DFT results

Mg2SbO6As (space group Cmcm) was studied in r²SCAN, where its mean Mg Bader volume equals 5.0 Å^3, its mean Sb Bader volume equals 20.0 Å^3, its mean As Bader volume equals 7.3 Å^3 and its mean O Bader volume equals 15.4 Å^3.